Simulation summary

HSE06+D3 predicts that Sb4Te3Se3 (Cm) has a calculated band gap of 0.18 eV. In the lab, Sb2Se1.5Te1.5 (alloy) shows an optical gap of 0.09 eV (optical properties).
the study of adsorption in the RPA (on RPBE's orbitals and structures) predicts that the (0001) surface of Nb2Ni3Ga (P6_3/mmc) has an energy of CO on one atom less that at its best other site, in the RPA of 0.23 eV.